DFT results

Ba1 Mn1 Se3 Zn1 (Cmcm, orthorhombic) by r2SCAN => net spin moment of the cell 30 μB, largest spin moment on one atom 4.601 μB
K2NiF4-type Ca2SiO4 (I4/mmm, tetragonal) by RS-DDH => computed widest gap near the Fermi level 7.216 eV, computed gap between filled and empty levels 7.216 eV
pinchite (Hg5O4Cl2), O_i^0 center, 44-atom simulation cell by r²SCAN+D4 => computed widest gap near the Fermi level 0.504 eV, computed gap between filled and empty levels 0.504 eV
Ir2 Si3 Ti3 (Cmcm, orthorhombic), Ag_Ir center, sublattice concentration 1/12 by PBEsol => density of states within about 0.4 eV of the Fermi level 0.649 states/eV per atom
O8 Re2 Zn1 (P-3m1, trigonal), two-dimensional crystal, layer count 2 by HSE06+D3(BJ) => computed band gap 5.41 eV
Cu2 S4 V1, Cl_S center in a sheet, sublattice concentration 1/16 by vdW-DF-cx => density of states within about 0.4 eV of the Fermi level 0.569 states/eV per atom
Mo2VS3Se3 (Cm) by rev-vdW-DF2 => density of states within about 0.2 eV of the Fermi level 0.435 states/eV per atom
Nb3 Ta1 Ti1 (C2/m, monoclinic) by HSE06 (remark: doubtful: it includes the strain energy of another functional's geometry) => energy of formation 0.02 eV/atom